* the reaction Si2H6* → SiH3SiH2* + H* on Si-terminated tetragonal MoSi2(112) precovered with 2.4 (CH3)3CN per nm², 1.65 nm² cell: rev-vdW-DF2 Si-H bond length in the transition state (breaking bond) 1.72 Å, transition-state imaginary-mode wavenumber with immobile slab atoms, sign dropped 229 cm^-1, Q_ads^TS (Bader, net) -0.36 e, ΔZPE‡ (forward) -0.08 eV
* elementary step SiH₃Cl* → SiH₂Cl* + H* on the Si termination of CoSi₂(111) at 5.4 nm⁻² Co precoverage, supercell area of 1.12 nm²: rev-vdW-DF2 (remark: DFT didn't follow the whole path) Si-H bond length in the transition state (breaking bond) 2.15 Å, transition-state imaginary-mode wavenumber with immobile slab atoms, sign dropped 100 cm^-1, Q_ads^TS (Bader, net) -0.12 e, ΔZPE‡ (forward) -0.01 eV
* elementary step SiH₄* → SiH₃* + H* on the Si termination of NiSi₂(111) at 9.5 nm⁻² Cl precoverage, supercell area of 1.15 nm²: rev-vdW-DF2 (remark: the surface itself rearranges; the layer rearranges into a higher form than its reference, and a lower one may exist) Si-H bond length in the transition state (breaking bond) 1.85 Å, transition-state imaginary-mode wavenumber with immobile slab atoms, sign dropped 803 cm^-1, Q_ads^TS (Bader, net) -0.12 e, ΔZPE‡ (forward) -0.04 eV
* SiH₃N(CH₃)₂(ads) → SiH₂N(CH₃)₂(ads) + H(ads) on Si-terminated Mo₃Si(110), PF₃-precovered at 3.7 nm⁻², supercell area of 1.35 nm²: rev-vdW-DF2 (remark: the layer rearranges into a higher form than its reference, and a lower one may exist) Si-H bond length in the transition state (breaking bond) 2.28 Å, transition-state imaginary-mode wavenumber with immobile slab atoms, sign dropped 503 cm^-1, Q_ads^TS (Bader, net) -0.48 e, ΔZPE‡ (forward) -0.07 eV
* the reaction SiH3Cl* → SiH2Cl* + H* on Si-terminated NbSi2(10-12) precovered with 3.9 N(CH3)2 per nm², 1.53 nm² cell: rev-vdW-DF2 (remark: the layer rearranges into a higher form than its reference, and a lower one may exist) Si-H bond length in the transition state (breaking bond) 1.96 Å, transition-state imaginary-mode wavenumber with immobile slab atoms, sign dropped 349 cm^-1, Q_ads^TS (Bader, net) -0.80 e, ΔZPE‡ (forward) -0.09 eV